Calculated properties

Calculations on rhombohedral Cu<sub>5</sub>Ge [R32] with PBEsol yield an average volume per atom of 11.9 Å^3/atom.
Calculations on monoclinic MnNiSeS<sub>3</sub> [Cm] with LDA yield a net magnetic moment μ of 0.38 μ_B/atom.
Calculations on CaHgAl4Ge2 [R-3m] with PET-OMat-S (machine-learned potential) yield a ΔH<sub>f</sub> of -0.16 eV atom⁻¹.
With PBEsol, we obtain for LiLa2AuO2Te2 [P-4m2] (on the lattice of LiLa2AuO2Se2) a c<sub>13</sub> of 87.92 GPa, a c<sub>33</sub> of 113.9 GPa, a c<sub>44</sub> of 38.60 GPa, a ν (Hill average) of 0.334, an aggregate compressional wave velocity V<sub>P</sub> of 4.370 km/s and a polycrystalline transverse sound velocity of 2.180 km/s.
Calculations on trigonal GeIn<sub>4</sub>STe<sub>6</sub> [P-3m1] with v2-sregTM yield an average DOS within approximately ±0.4 eV of the Fermi level of 0.276 states/eV per atom.
Calculations on triclinic Mo<sub>2</sub>RuTe<sub>4</sub> [P-1] with PBEsol yield an average volume per atom of 24.4 Å^3/atom.
With HSEsol, we obtain for Pt3Se2 [R32] a calculated E<sub>gap</sub> of 0.00 eV.
Calculations on monoclinic ordered Al<sub>0.5</sub>In<sub>0.5</sub>B<sub>4</sub>P<sub>3</sub>Sb<sub>2</sub> [Pm] (-2% [010] uniaxial strain) with HSE06 yield a lattice constant a of 6.179 Å, a unit-cell parameter b of 3.483 Å, a c of 14.99 Å, a crystallographic density D<sub>x</sub> of 4.684 g cm⁻³, an average nearest-neighbor distance of 2.060 Å and a distance from antimony to the closest atom in its first coordination shell of 2.184 Å.
With r²SCAN, we obtain for tetragonal V<sub>4</sub>Mo<sub>3</sub> [I4/mmm] an average volume per atom of 14.2 Å^3/atom.
Calculations on tetragonal Y<sub>2</sub>TiIr<sub>3</sub> [P4/mmm] with PET-MAD-S 1.6 (machine-learned potential) yield a minimum optical phonon frequency ω<sub>min</sub> at the Γ point (imaginary modes negative) of 58.86 1/cm.
Calculations on Zr2VS4Se2 [P3m1] with r2SCAN+D3(BJ) yield a lattice constant a of 3.495 Å, a c of 19.14 Å, a crystallographic density D<sub>x</sub> of 4.263 g cm⁻³, an average nearest-neighbor distance of 2.555 Å, a distance from zirconium to the closest atom in its first coordination shell of 2.561 Å and a longest Zr bond length in the first coordination shell of 2.564 Å.
With MACE-MPA-0 (machine-learned potential), we obtain for orthorhombic Nb<sub>11</sub>Ru [Immm] a polycrystalline shear modulus in the Voigt-Reuss-Hill approximation of 28.58 GPa, a VRH-averaged elastic modulus E of 81.76 GPa, a ν (Hill average) of 0.430, an aggregate compressional wave velocity V<sub>P</sub> of 5.163 km/s, a polycrystalline transverse sound velocity of 1.806 km/s and a Θ<sub>D</sub> (elastic) of 234.4 K.
Calculations on monoclinic Cu<sub>2</sub>ZnSnS<sub>3</sub>Se [Cc] (+2% equibiaxial strain in (001)) with r²SCAN yield an average volume per atom of 21.2 Å^3/atom.
With LDA, we obtain for monoclinic Y<sub>2</sub>WMoSi<sub>2</sub>C [Cm] (+2% [001] uniaxial strain) an average DOS within approximately ±0.2 eV of the Fermi level of 0.276 states/eV per atom.
Calculations on cubic MgV<sub>3</sub>N [Pm-3m] with PET-OMat-S (machine-learned potential) yield a bulk elastic modulus of 165 GPa.
Calculations on trigonal Pd<sub>2</sub>Zn<sub>3</sub> [P-3m1] with MACE-MPA-0 (machine-learned potential) yield a minimum optical phonon frequency ω<sub>min</sub> at the Γ point (imaginary modes negative) of 85.53 1/cm.
Calculations on SiCl3 [R-3] with PBEsol+D3 yield a reciprocal of the direction-averaged inverse hole effective mass of 2.260 m0.
With r²SCAN, we obtain for tetragonal TaGeSb [P4/nmm] an average volume per atom of 19.1 Å^3/atom.
With PBEsol+U, we obtain for rhombohedral MgGd<sub>3</sub>O [R-3m] a net magnetic moment μ of 0.00 μ_B/atom.
With HSE06, we obtain for Na2AuGaF6 [C2/m] (+1% biaxial strain in the (100) plane) a calculated minimum direct energy gap of 4.728 eV, a strain energy E<sub>s</sub> of 0.152 meV/atom and a mean in-plane stress σ<sub>∥</sub> (positive = tensile) of 0.487 GPa.
With r²SCAN, we obtain for monoclinic Ta<sub>2</sub>Ru [C2/m] (-1.2% [100] uniaxial strain) an average DOS within approximately ±0.2 eV of the Fermi level of 0.655 states/eV per atom, a strain energy E<sub>s</sub> of 1.502 meV/atom and a uniaxial stress σ (positive in tension) of -2.363 GPa.
With r2SCAN+rVV10, we obtain for monoclinic C<sub>4</sub>H<sub>9</sub>PO<sub>4</sub>S [Pc] an average volume per atom of 10.6 Å^3/atom.
With BLYP, we obtain for tetragonal LaMn<sub>2</sub>Si<sub>2</sub>C [P4/mmm] (ferromagnetically ordered) a net magnetic moment μ of 0.11 μ_B/atom.
With PBEsol, we obtain for PtPd2Al [Fmmm] a ΔH<sub>f</sub> of -0.66 eV atom⁻¹.
Calculations on tetragonal IrNi<sub>6</sub>Cu [P4/mmm] with HSE06 yield an average volume per atom of 11.5 Å^3/atom.
Calculations on tetragonal ordered PbZnSe<sub>0.5</sub>Te<sub>1.5</sub> [P-4m2] with PBEsol0 yield an absorption edge at α = 10 μm⁻¹ of 2.358 eV, an optical reflectivity at a wavelength of 589 nm of 31.23 %, an index of refraction at 589 nm of 3.526, an extinction coefficient k at 589 nm of 0.161, an index of refraction at 193 nm of 1.510 and an extinction coefficient k at 193 nm of 1.942.
Calculations on trigonal NbW<sub>3</sub>S<sub>7</sub>Se [P3m1] (at 4 GPa) with GFN1-xTB (tight binding) yield an average DOS within approximately ±0.4 eV of the Fermi level of 0.307 states/eV per atom.
With Stillinger-Weber (force field), we obtain for Hg6SSeTe4 [P3m1] a c<sub>44</sub> of 14.35 GPa, a ν (Hill average) of 0.348, an aggregate compressional wave velocity V<sub>P</sub> of 2.902 km/s, a polycrystalline transverse sound velocity of 1.401 km/s and a Θ<sub>D</sub> (elastic) of 149.1 K.
Calculations on Ca2Y3TiO8 [Cm] with MACE-MPA-0 (machine-learned potential) yield a bulk elastic modulus of 123 GPa.
With HSE06, we obtain for orthorhombic CsAlTe<sub>2</sub> [Immm] (at 4 GPa) a longest Cs bond length in the first coordination shell of 3.814 Å and a relative change in volume ΔV/V<sub>0</sub> of -22.12 %.
With PBEsol, we obtain for full-Heusler ZrCo<sub>2</sub>Ga [Fm-3m] (-1% equibiaxial strain in (001)) an average DOS within approximately ±0.2 eV of the Fermi level of 0.508 states/eV per atom, an average v<sub>F</sub> of 2.844 10⁵ m/s, a spin polarization around the Fermi energy of 54.79 %, a largest local magnetic moment (spin contribution) of 0.548 μ_B, a MAE per atom (> 0 for easy axis) of -0.002 meV/atom and a magnetocrystalline anisotropy energy density (positive for an easy axis) of -0.022 MJ/m³.
With HSE06, we obtain for ZnAsP [I212121] a calculated E<sub>gap</sub> of 1.29 eV.